Compound, Space group, System, Functional, Total spin moment per cell [μ_B], Maximum local spin moment [μ_B]
CuF6Pb, P-1, "Cu-site Ga, substitution level 1/4", DFT-r2SCAN, 2.074, 0.755
NaLiY2F8, Cmcm, "neutral Li interstitial, 24-atom cell", DFT (LDA), 1, 0.304